DFT-HSE06 gives BiSbScFeO6 in R3 (remark: doubtful: it includes the strain energy of another functional's geometry) an E_mix (ref. Bi2ScFeO6 and Sb2ScFeO6, both R3) of 15.34 meV/atom.